According to AM05, an ultrathin sheet of TeSe2 has a calculated maximum gap around the Fermi energy of 0.536 eV and a calculated highest occupied to lowest unoccupied eigenvalue gap of 0.536 eV.
According to r2SCAN+D3(BJ)-ATM, the (10-10) surface plane of Sr2Cu3Al6 [P-62m, #189] (13.4 Å film) has a surface energy per unit area of 1.06 J m⁻².
At the PBEsol level, the (10-10) surface of W2Co3Ni3 [R32] (9.7 Å film) shows a work function of 4.83 eV.
According to MACE-MPA-0 (machine-learned potential), a Sb atom occupying a Pb lattice site (SbPb) in Y2Au2Pb [P42/mnm, #136] (1 in 8) has a substitution energy E_sub of -0.31 eV.
At the r2SCAN level, a Zn atom occupying a Cd lattice site (ZnCd) in Cs3CdBr5 [I4/mcm, #140] (1 in 4) shows a substitution energy E_sub of -0.24 eV.
According to HSE06, La3PdPt3Ga4 [Imm2, #44] has a mean density of states in a window of roughly ±0.4 eV centred on EF of 0.560 states/eV per atom and an enthalpy of mixing ΔH_mix from the Immm end members La3Pd4Ga4 and La3Pt4Ga4 of -16.08 meV atom⁻¹.
According to EAM (force field), the (100) surface of TiPd2Au4 [C2/m] (13.5 Å film) has a surface energy per unit area of 1.31 J m⁻².
At the BLYP level, the (11-20) surface of Au2SnBi [P-6m2] (6.7 Å film) shows a work function of 4.15 eV.